Simulation summary

ωB97M-V/SMD//B3LYP-D4 with no outer waters run on aqueous conversion of [Ti(C2H7O7P2)(OH)(H2O)3]²⁺ (octahedral, singlet, ligand bound by 2 phosphoryl O, protonated at alcohol O and phosphoryl O ×3) to [Ti(C2H8O7P2)(OH)2(H2O)3]²⁺ (octahedral, singlet, ligand bound by 1 phosphoryl O, protonated at alcohol O and phosphoryl O ×4), balanced by liquid water; ligand, in any protonation state: 1-hydroxyethane-1,1-diphosphonate (remark: not checked against measurements) finished: standard Gibbs energy change at 25 °C = 22.7 kJ/mol
PBEsol ΔSCF on r²SCAN+rVV10 geometries run on bare Rh(111) slab, O atom (bonded to H and C) of intact adsorbed acetic acid, adsorption density 1.01 nm⁻² (remark: not checked against measurements) finished: core-level O 1s binding-energy shift (relative to O bonded to H and C in gaseous AcOH, after adding the adsorbate-free surface's work function) = -1.85 eV
harmonic transition-state theory on rev-vdW-DF2 run on Ti(NH2)Br4(a) → Ti(NH2)Br3(a) + Br(a) on TiN(100)-N/Ti (remark: this method missed its lab check on barriers) finished: log10 of the forward rate constant in s⁻¹ (200 °C) = 7.4, log10 of the forward rate constant in s⁻¹ (300 °C) = 8.3, log10 of the forward rate constant in s⁻¹ (400 °C) = 8.9, log10 of the backward rate constant in s⁻¹ (300 °C, per site at unit coverages) = 0.5
r2SCAN run on a-GaZnO (Ga:Zn = 1:1), Zn atom (bonded to 5 O; to 4 O without the defect; 3.53 Å from the defect) at interstitial H (charge -1; as a hydroxyl; nearest metals Zn at 2.5 Å, Ga at 2.6 Å, Zn at 2.6 Å, Zn at 2.6 Å and Zn at 2.6 Å) (remark: such values missed their lab check; a learned potential made the glass; it may ionize in a larger cell; metals trap two of the electrons, and in HSE06 such forms are almost never as stable as charge +1; includes a lasting rearrangement of the glass) finished: quadrupole coupling C_Q of ⁶⁷Zn = 14.5 MHz, field-gradient asymmetry η = 0.85
PBEsol run on Mg4 supported on H-capped Si(111), with a single H atom per top-layer Si atom, most favorable adsorption geometry found, cluster unreacted with the surface (remark: the same calculation in r2SCAN+rVV10 missed its lab check; a larger cell may hold a lower, longer shape; rests on an intact structure that is metastable against reacting with the surface) finished: binding energy per atom against isolated adatoms (positive if bound) = 0.40 eV, energy to detach one atom as an isolated adatom = 0.60 eV, energy per atom relative to the bulk metal = 1.19 eV, binding energy per atom against free atoms (positive if bound) = 0.52 eV, energy to split into adsorbed clusters of 2 and 2 atoms = 0.99 eV
r²SCAN with HSE06 band edges + a hydrogenic model with r²SCAN's band mass run on CuAu-ordered AlGaAs2 in No. 115, Be_Ga, ordered alloy, at the chemical-potential limit that minimizes the defect formation energy, μ_Be = -0.1 eV and μ_Ga = -0.6 eV referenced to the elements (remark: not checked against measurements) finished: formation energy with Fermi level at valence band top (charge 0) = 0.78 eV
r²SCAN+rVV10 run on α-AlF3(01-12) with one added AlF3 unit, reaction Al(C2H5)2* + F* + Zn(C2H5)2(g) → Al(C2H5)3* + ZnF(C2H5)(g) at the added Al atom (originally bonded to 5 F), 1.92 nm² cell (remark: not checked against measurements; a state may be metastable) finished: reaction energy of the ligand's uptake = 1.72 eV
r²SCAN+rVV10 run on Sr-substituted m-phase ZrO2 (P21/c) with a Sr cation fraction of 3.12% and a compensating O-vacancy fraction of 1.56%, lattice-matched to the polar phase's (001) plane under +3% biaxial strain, own minimum-energy orientation, cation disorder from a single Zr31SrO63 SQS (remark: not checked against measurements) finished: mean static permittivity (at fixed strain) = 20.2, static permittivity normal to the film (at fixed strain, with its long axis in the film's plane and its twofold axis in the film's plane) = 22.1, mean optical permittivity = 4.80, lowest principal static permittivity (at fixed strain) = 17.2, middle principal static permittivity (at fixed strain) = 21.3, highest principal static permittivity (at fixed strain) = 22.2
HSE06-D3(BJ)//r²SCAN+rVV10 run on amorphous SiO2 with 1.4 free OH per nm², etch step (*O)SiF3 + HF(g) + H2O(g) → *OH + H2O(g) + SiF4(g) (HF breaking the last Si-O back bond, with H2O as the proton's relay; once the site has reacted with 2 HF), at the Si that starts bonded to F at 1.56, F at 1.57, F at 1.58 and O at 1.59 Å, whose 1.59 Å bond breaks, 1.45 nm² cell (remark: r2SCAN+rVV10 missed its lab check on barriers; a higher saddle may lie on the way; one patch of a glass that a learned potential made; one site of one small amorphous model; the saddle covers only a later part of the step; the saddle covers only part of the step; the surface is metastable, as it has a lower form) finished: reverse barrier (from the adsorbed products) = 0.51 eV
PBEsol ΔSCF on r²SCAN+rVV10 geometries run on hydroxylated monoclinic ZrO2(-111) surface (4.5 bridging OH/nm²), surface Zr atom (bonded to 6 O, and to O of the adsorbate; 1.5 Å below the adsorbate-free surface's top heavy atom) beside the adsorbed product of the step (O)2Zr(C5H5)(NMe2)* + H2O → (O)2Zr(C5H5)(OH)* + HNMe2 (earlier: ZrCp(NMe2)3 binds at O-H and loses NMe2 as HNMe2, then the grafted group loses NMe2 as HNMe2 to another O-H), adsorption density 0.75 nm⁻² (remark: its lab check passed, but had no case like this; the product may have lower forms; less sure for a transition metal in a compound) finished: core-level Zr 3d5/2 binding-energy shift (relative to the substrate's own line) = 0.04 eV
PBEsol ΔSCF on r²SCAN+rVV10 geometries run on gaseous germanium dichloride (GeCl2), Cl atom (bonded to Ge; one of 2 alike), isolated gas-phase molecule finished: core-level Cl 2p3/2 binding energy (from the vacuum level, calibrated to one measured line) = 205.68 eV, core-level Cl 2p3/2 binding-energy shift (relative to Cl bonded to H in gaseous HCl) = -1.71 eV
B2GP-PLYP-D3(BJ)//ωB97X-D3(BJ) run on gas-phase ion-pair formation e⁻ + Te(SMe)2 → Te(SMe)⁺ + SMe⁻ + e⁻ (remark: not checked against measurements; a ground state's spin is unsure) finished: thermochemical threshold energy at 0 K = 8.51 eV
RPBE run on In at the Σ7 symmetric tilt grain boundary with [0001] tilt axis and (21-30) boundary plane in hcp Ru, solute coverage of one atom per 0.61 nm² (remark: only its sign in r2SCAN was checked against measurements; the host has moments that may be an artifact) finished: Rice-Wang change in the work of separation per solute atom (negative if embrittling) (solute left where the cleavage finds it) = -0.61 eV
ωB97X-D3(BJ) run on gaseous Cu(O2CH)2⁻, singlet, rearranged, anion of: bis(formato)copper finished: Hirshfeld charge on the Cu atom = 0.32 e
transition-state theory on optB88-vdW//r²SCAN+rVV10 run on amorphous TiO2 with 4.1 OH per nm², reaction [C4H9S]* + MoCl5 → Cl* + [C4H9S]MoCl4 at a full inhibitor layer of butanethiol (bound by BuSH + OH* → C4H9S* + H2O; 2.7 per nm²), 1.46 nm² cell, gas at 10 Pa (remark: not checked against measurements; from a constrained structure, not a true saddle; one patch of a glass that a learned potential made; the adsorbed product is only the whole precursor, with a bridging ligand; the products lie above the transition state; the separated products may be too high; with estimated vibrations) finished: log10 of the net rate per site in s⁻¹, ignoring competing reactions (250 °C) = 4.1, log10 of the net rate per site in s⁻¹, ignoring competing reactions (400 °C) = 4.1, log10 of the net rate per site in s⁻¹, ignoring competing reactions (550 °C) = 4.0
r²SCAN+rVV10 run on OSG (SiCOH) with a Si-CH2-Si to Si-O-Si ratio of 1:3 (Si32C16O48H32 cell), reaction Si-C + H2O → Si-OH + H-C of one molecule with one Si-C bond, typical-bond average, N = 3 (remark: this method missed its lab check on reaction energies; the glass is a bond-switching model) finished: reaction energy (from the free gas and the empty glass, negative if favourable) = -0.34 eV
PBEsol on r²SCAN+rVV10 geometries run on perovskite polymorph of AgTaO3, stress-free R-3c crystal, a ≤ b ≤ c along the pseudocubic cell edges (remark: not checked against measurements) finished: mean Born effective charge of Ag along a = 1.43 e, mean Born effective charge of Ag along b = 1.43 e, mean Born effective charge of Ag along c = 1.44 e, mean Born effective charge of Ta along a = 8.81 e, mean Born effective charge of Ta along b = 8.81 e, mean Born effective charge of Ta along c = 8.83 e
r²SCAN+rVV10 run on freestanding HfO2 thin film with (111) surfaces and 5 cation layers derived from the cubic P-43m structure, at +3% biaxial strain, bare, held to its symmetry (remark: not checked against measurements; keeps its phase only while its symmetry is held) finished: effective coordination number in cation layer 1 (counted from the polarization's positive face) = 6.1, effective coordination number in cation layer 2 (counted from the polarization's positive face) = 7.0, effective coordination number in cation layer 3 (counted from the polarization's positive face) = 7.1, effective coordination number in cation layer 4 (counted from the polarization's positive face) = 7.1, effective coordination number in cation layer 5 (counted from the polarization's positive face) = 6.0
r²SCAN+rVV10//rev-vdW-DF2 run on elementary step *CoO(Me-amd) → *Co(Me-amd) + *O over Co(0001), Me-amd: N,N'-dimethylacetamidinate (remark: the same calculation in rev-vdW-DF2 missed its lab check; its magnetic state may differ from rev-vdW-DF2's) finished: activation barrier from the adsorbed reactant = 1.17 eV
HSE06 (relaxed in HSE06) run on N_O in amorphous In-Ga-Zn-O (In:Ga:Zn = 2:1:3), O site, d(O–Zn) = 1.98, 2.08 Å and d(O–In) = 2.17, 2.22 Å in the defect-free cell, EF = E_CBM, chemical potentials from ½N2 and ½O2 (remark: a learned potential made the glass; not checked against measurements, and a related check on crystals missed; one site in one model) finished: formation energy (charge +1) = 5.82 eV, formation energy (charge 0) = 4.88 eV, formation energy (charge -1) = 4.13 eV
harmonic transition-state theory on rev-vdW-DF2 run on bond cleavage in CH3CHCH2* yielding CH3CHCH* and H* on the Mo/N-terminated (001) facet of β-phase Mo2N (remark: this method missed its lab check on barriers) finished: log10 of the forward rate constant in s⁻¹ (200 °C) = 8.7, log10 of the forward rate constant in s⁻¹ (300 °C) = 9.5, log10 of the forward rate constant in s⁻¹ (400 °C) = 10.0, log10 of the backward rate constant in s⁻¹ (300 °C, per site at unit coverages) = 7.0, log10 of the reaction probability per collision from the gas (300 °C) = 0.0
RPBE//rev-vdW-DF2 run on *SiHBr2 → *SiHBr + *Br over Mo(111) (remark: a reactant or product has no intact minimum; further bonds break past the saddle) finished: activation barrier from the adsorbed reactant = 0.15 eV
LAK on r²SCAN geometries run on amorphous In-Ga-Zn oxide (In:Ga:Zn = 2:1:1), O atom (bonded to 3 In at 2.01 to 2.13 Å), defect-free, quenched sample 7 (remark: such values missed their lab check; a learned potential made the glass) finished: quadrupole coupling C_Q of ¹⁷O = 4.45 MHz
binary-encounter-Bethe (BEB) theory on Hartree-Fock orbitals with an ωB97M-V threshold run on gaseous CrOCl, name: chlorooxochromium (remark: not checked against measurements; its ionization threshold is unsure; Hartree-Fock's electronic state may differ from DFT's) finished: total electron-impact ionization cross section at 70 eV = 7.34 Å², total electron-impact ionization cross section at 100 eV = 7.35 Å², total electron-impact ionization cross section at 200 eV = 6.17 Å², total electron-impact ionization cross section at 500 eV = 3.83 Å², total electron-impact ionization cross section at 1000 eV = 2.38 Å²